## Al4CoSc (space group Pmma, No. 51)
r2SCAN results
Bader volume averaged over Sc sites: 12.3 Å3
Bader volume averaged over Co sites: 31.5 Å3
Bader volume averaged over Al sites: 12.8 Å3

## In4ICl3 (space group Cmmm)
r²SCAN+rVV10 results
E_f: -0.79 eV atom⁻¹

## FrRbSe2 (space group P-62m, No. 189)
r²SCAN+rVV10 results
Bader volume averaged over Fr sites: 45.7 Å3
Bader volume averaged over Rb sites: 31.0 Å3
Bader volume averaged over Se sites: 42.5 Å3

## HfIr3Ti2 (space group P4/mmm, No. 123)
r2SCAN results
ρλ figure of merit along the worst transport axis: 21.9 ×10⁻¹⁶ Ω m²

## CGeHf3 (space group Cmcm, No. 63)
r2SCAN results
Re(ε) at 633 nm: 4.4
Im(ε) at 633 nm: 14

## V2NiAu (space group P4/mmm)
r2SCAN results
orbital-resolved DOS at E_F for V 3d (eV⁻¹ per V atom): 1.27
orbital-resolved DOS at E_F for Ni 3d (eV⁻¹ per Ni atom): 0.80
orbital-resolved DOS at E_F for Au 5d (eV⁻¹ per Au atom): 0.19

## Al2MgSeTe3 (space group P1, No. 1)
r²SCAN+rVV10 results
3p orbital population per Al atom (occupied states): 1.8
5s orbital population per Te atom (occupied states): 1.7
occupied Te 5s band centre relative to the VBM: -10.47 eV
5p orbital population per Te atom (occupied states): 4.6
occupied Te 5p band centre relative to the VBM: -1.78 eV
4p orbital population per Se atom (occupied states): 4.8

## CmHTe (space group P-6m2, No. 187)
r2SCAN results
closest curium–hydrogen separation: 2.35 Å
closest curium–tellurium separation: 3.19 Å

## orthorhombic perovskite FeO3Ti
r²SCAN+U results
Bader volume averaged over Fe sites: 9.6 Å3
Bader volume averaged over Ti sites: 6.7 Å3
Bader volume averaged over O sites: 11.5 Å3

## MnPt3 (space group I4/mmm, No. 139)
r2SCAN results
Bader volume averaged over Mn sites: 9.6 Å3
Bader volume averaged over Pt sites: 16.8 Å3

## O6PuRb2Sr (space group Fm-3m, No. 225)
r2SCAN results
E above hull: 48 meV atom⁻¹
energy of cohesion: 4.68 eV atom⁻¹
theoretical density: 5.71 g/cm3
E_form (SOC): -2.404 eV atom⁻¹

## O11Pb9Ti (space group P4, No. 75)
r²SCAN+rVV10 results
average electron effective mass: 0.49 m₀